With r²SCAN+rVV10, we obtain for C₁₆H₁₂F₃N₃O₃S (space group P1̄) an average QTAIM atomic volume of C of 9.8 Å^3, an average QTAIM atomic volume of H of 5.7 Å^3, an average QTAIM atomic volume of O of 18.2 Å^3, an average QTAIM atomic volume of N of 14.2 Å^3, an average QTAIM atomic volume of S of 4.8 Å^3 and an average QTAIM atomic volume of F of 15.0 Å^3. Calculations on GdCrVO6 (space group Cc) with r²SCAN+U yield a net magnetic moment μ of 1.00 Bohr magnetons per atom. Calculations on Ca2SnO4 (space group P42/ncm) with r²SCAN shifted to the HSE06 gap yield a direct optical absorption onset E_onset at 1 μm⁻¹ of 4.91 eV, a calculated absorption onset energy minus bandgap of 0.14 eV, a direct optical absorption onset E_onset at 10 μm⁻¹ of 5.76 eV, a coefficient of direct absorption for 589 nm light of 0.00 per μm and a photovoltaic efficiency limit of a 0.5 μm film from direct optical transitions of 0.0 %. Calculations on RuRhSi2 (space group Cm) with DFT-r2SCAN yield an orbital-resolved DOS at E_F for Ru 4d (eV⁻¹ per Ru atom) of 0.40, an orbital-resolved DOS at E_F for Rh 4d (eV⁻¹ per Rh atom) of 0.40 and an orbital-resolved DOS at E_F for Si 3p (eV⁻¹ per Si atom) of 0.12.